{"formula": "hydrogen grain-boundary diffusion along the CSL Σ5 (310)[001] symmetric tilt boundary in face-centred cubic aluminum", "xc": "RPBE", "remark": "the same calculation in r2SCAN missed its lab check", "energy of substitutional H relative to the lowest-energy H configuration there [eV]": 0.47, "energy of interstitial H above the most favourable H configuration there [eV]": 0.00}
{"formula": "H diffusion along the coincidence interface of Ru(0001) with Ti(0001)", "case": "CSL-type match of 16:13 surface cells, in-plane rotation 13.9°, Ti strain 2.2% and 2.2%", "xc": "DFT-r2SCAN", "remark": "this method missed its lab check; an idealized interface; metastable, as the host can rebuild around the defect", "energy of substitutional H relative to the lowest-energy H configuration there [eV]": 2.13}
{"formula": "H diffusion along the Σ5 (310)[001] symmetric tilt grain boundary in bcc W", "xc": "RPBE", "remark": "the same calculation in r2SCAN missed its lab check", "energy of substitutional H relative to the lowest-energy H configuration there [eV]": 2.02, "energy of interstitial H above the most favourable H configuration there [eV]": 0.00}
{"formula": "H diffusion along the Σ17 (410)[001] symmetric tilt grain boundary in fcc Cu", "xc": "RPBE", "remark": "the same calculation in r2SCAN missed its lab check", "energy of substitutional H relative to the lowest-energy H configuration there [eV]": 0.32, "energy of interstitial H above the most favourable H configuration there [eV]": 0.00}